Computed values

Mg2PoTe (I-42d) by HSEsol => total magnetic moment per atom 0.00 μB/atom
F<sub>4</sub>InNa (P2<sub>1</sub>/c) by DFT-HSE06 => ΔH<sub>f</sub> -2.75 eV/atom